First-principles data

## lanthanum oxytelluride (La₂O₂Te) (I4/mmm)
r2SCAN results
formation enthalpy: -3.3 eV/atom

## chalcopyrite copper aluminum ditelluride
HSEsol results
total magnetic moment per atom: 0.0 μB/atom

## La₄Sb₃O₄ (I4/mmm)
r²SCAN+rVV10 results
volumetric mass density: 6.37 g cm⁻³
energy above the convex hull of competing phases: 16 meV per atom
atomization energy per atom: 6.05 eV/atom
density of states at the Fermi level: 0.19 per eV per atom

## Mg₄ScAl₃Cr₄S₁₆ (P2/m), (001) slab
r2SCAN results
specific surface energy: 0.7 J m⁻²

## La₂Zn₅In intermetallic (Amm2)
PBEsol results
bulk modulus B0: 70 GPa

## Hf₂MoO₆ (hafnium molybdenum oxide) (P2₁/c), (010) slab
r²SCAN+rVV10 results
specific surface energy: 1.7 J m⁻²

## MnFeCo2 (P4/mmm)
r2SCAN results
site magnetic moment (max.): 3.12 μ_B
μ0M: 2.30 T
absolute value of the spin polarization at EF: 51 %
energy of the lowest non-ferromagnetic order relative to the ferromagnetic state: 191 meV per magnetic atom

## Y₃Fe₄Al₂ intermetallic (P-1)
r2SCAN results
volumetric mass density: 5.60 g cm⁻³
energy above the convex hull of competing phases: 54 meV per atom
atomization energy per atom: 4.41 eV/atom
density of states at the Fermi level: 0.68 per eV per atom